First-principles data

* W2S3Te (Pmc21): PBE+D3(BJ) lowest optical phonon at the zone centre (negative if imaginary) 27.09 cm⁻¹, mean electronic relative permittivity 12.99, long-wavelength refractive index (mean over directions) 3.604
* Ga4Te2SeS (P3m1): PBEsol+D3(BJ) hole mass (harmonic mean over directions) 0.193 m_e
* WMoO6 (P21): DFT (LDA) theoretical band gap 1.01 eV
* Cu2InAlO4 (C2/m), -1% (010) biaxial strain: PBE+U+D3 theoretical smallest direct gap 1.507 eV
* InGaS2, nanosheet: PBE+D3(BJ) (remark: doubtful) ionization energy 6.53 eV
* Rb2YTe2F (Cmmm): DFT-PBEsol hole mass (harmonic mean over directions) 0.510 m_e
* Li2Mn3GaO8 (R-3m), +1.5% shear, axes [11-20] and [0001]: DFT-PBEsol net moment 0.57 μB/atom
* Zn4SnGeSi2N8 (P1): PET-OMat-S (machine-learned potential) volume 11.7 Å³/atom
* LiLaP2O7 (I-4m2): DFT (LDA) energy of formation -2.57 eV/atom
* ReWMoO9 (P2/m): revTPSS theoretical band gap 0.00 eV
* AgCu3Pd2Sn2 (R3m): MACE-MPA-0 (machine-learned potential) (remark: without LO-TO splitting) top optical phonon 179 cm-1
* Ge3Si5 (Cmm2), +1.6% uniaxial strain along [010], other dimensions held: DFT-r2SCAN (remark: without LO-TO splitting) top optical phonon 487 cm-1
* BaHg (Pm-3m): DFT-PBE (remark: without LO-TO splitting) top optical phonon 67 cm-1
* Ti2HfCN2 (I4/mmm): DFT-r2SCAN theoretical band gap 0.00 eV
* AgScSTe (P1): PET-OMat-S (machine-learned potential) volume 28.9 Å³/atom
* MnTe (P63/mmc): DFT-PBE largest spin moment on one atom 3.656 μB; vs experiment: ordered moment 5 μB (NiAs type, for Mn)
* MgSiAs2 (Pna21): PET-OMat-S (machine-learned potential) volume 24.2 Å³/atom
* PbSe, nanosheet: HSE06@PBE theoretical smallest direct gap 1.717 eV
* K2Sb2Al2O7 (P-3m1), +1.2% shear, axes [1-100] and [0001]: HSE06@PBE theoretical smallest direct gap 4.738 eV
* NbW (Cmmm): SevenNet-l3i5 (machine-learned potential) (remark: without LO-TO splitting) top optical phonon 182 cm-1
* PbSnO2 (P4mm), [001] axis strained uniaxially by -1%: PBE+D3(BJ) hole mass (harmonic mean over directions) 2.257 m_e, energy relative to the unstrained cell 0.311 meV/atom, uniaxial stress, positive in tension -0.303 GPa
* Co7NiP4 (Pm): DFT-PBE lattice constant a 5.550 Å, lattice constant b 3.499 Å, lattice constant c 6.587 Å, β of the conventional cell 90.30 °
* Janus SnSSe (P3m1): PET-OMAD-S+D3(BJ) (machine-learned potential) volume 22.3 Å³/atom
* Sc5In3N8 (Pmm2), +2.4% [010] uniaxial strain, lateral dimensions fixed: PW91 (remark: doubtful) hole mass (harmonic mean over directions) 0.628 m_e
* KLaHf2O6 (I-42m), +3% [001] uniaxial strain, lateral dimensions fixed: DFT-PBEsol (remark: without LO-TO splitting) top optical phonon 761 cm-1
* BeZnO2 (P3m1), [1-100] axis strained uniaxially by -1%: DFT-PBE (remark: without LO-TO splitting) top optical phonon 822 cm-1
* CdHgO2 (P4/mmm), +1.5% (001) biaxial strain: DFT-PBE strain normal to the (001) plane -1.965 %
* ScNbS4 (P-6m2): r²SCAN+SOC density of states within about 0.2 eV of the Fermi level 0.600 states/eV per atom
* LiPO2 (P4mm): DFT-PBE mean electron mass 0.57 m_e
* LiOsO3 (R-3c), +0.75% biaxial strain in the (0001) plane: DFT-PBEsol volume 9.8 Å³/atom
* zinc-blende CdTe (F-43m), -4.5% uniaxial strain along [111]: DFT-PBE lowest optical phonon at the zone centre (negative if imaginary) 132.8 cm⁻¹
* Sn2SiGe7C10 (C2), +2.25% shear strain between [100] and [001]: DFT-HSE06 theoretical band gap 2.07 eV